First-principles data

According to r2SCAN+rVV10, Zn_5/β-Si3N4(10-10) with surface NH2 and NH densities of 4.5 and 4.5 nm⁻², respectively (most stable flat-lying geometry) (remark: the flat form isn't level) has a shortest Zn-Zn distance within the cluster of 2.63 Å, a shortest distance to a surface H atom of 2.66 Å, a net Bader charge on the cluster of 0.09 e, a net Hirshfeld spin moment on the cluster of 0.0 μB and an adhesion energy against the free cluster frozen in this shape (positive if bound) of 1.25 eV.

At the ωB97M-V//ωB97X-D3(BJ) level, gaseous CoCp(C4H6) (name: (butadiene)(cyclopentadienyl)cobalt) (remark: a ground state's spin is unsure) shows a Co 3d share of the extra electron's orbital in the rearranged anion of 91 %, a C 2p share of the extra electron's orbital in the rearranged anion of 6 % and a root-mean-square radius of the extra electron's orbital in the rearranged anion of 1.0 Å.

According to ωB97X-D3(BJ), the gas-phase ligand exchange Ru(Me-amd)2(CO)2 + BCl3 → Ru(Me-amd)Cl(CO)2 + BCl2N(C(CH3)(NCH3))(CH3) (Me-amd: N,N'-dimethylacetamidinate) has a Ru-N distance (reacting bond in the first reactant) of 2.09 Å, a Ru-N Mayer bond order (reacting bond in the first reactant) of 1.02, a Hirshfeld charge on the Ru in the first reactant of 0.42 e, a B-Cl distance (reacting bond in the second reactant) of 1.74 Å, a B-Cl Mayer bond order (reacting bond in the second reactant) of 1.33 and a Hirshfeld charge on the B in the second reactant of 0.16 e.

At the DFT-LDA level, Hf-site co-substituted SrHfO3 perovskite (1 Zn + 2 Nb, 8-f.u. cell) (minimum-energy configuration among those sampled, fully optimized, P-1 symmetry, a ≤ b ≤ c in pseudocubic notation) (remark: the same calculation in PBEsol on the r2SCAN+rVV10 structure missed its lab check) shows an optical permittivity along a of 4.71, an optical permittivity along b of 4.68 and an optical permittivity along c of 4.70.